First-principles data

According to DFT (r2SCAN), monoclinic Ca3In2N4 [No. 15] has a formation energy from the elements of -0.6 eV/atom.